Calculated properties

Te on Si's site near the interface of pseudomorphic Si0.75Ge0.25 on Si(001), 2.0 Å into Si from interface 1, 4-fold Si-coordinated site
functional: HSE06
remark: one site in one model
total spin moment in charge state 0: 0.00 μB
minimum bond length at the Te atom (Te–Si bond), charge state 0: 2.647 Å
IAO charge on the tellurium atom (q = 0): 0.26 e

Mo in place of Si at the Σ = 5 (310) symmetric tilt grain boundary (tilt axis [001]) in fluorite CoSi2, areal solute density 1/0.89 nm⁻²
functional: r2SCAN
remark: not checked against measurements; the fracture surfaces are metastable; the host has moments that may be an artifact
solute-induced change in the work of separation per solute atom in the Rice-Wang model, lowest-energy site on either fracture surface (negative = embrittling): -1.12 eV
change in the Griffith work of interfacial separation due to the solute (most stable site on either fracture surface): -0.20 J/m^2
E_seg^FS (substitutional in bulk CoSi2 → lowest-energy site on either fracture surface, negative = bound): -2.02 eV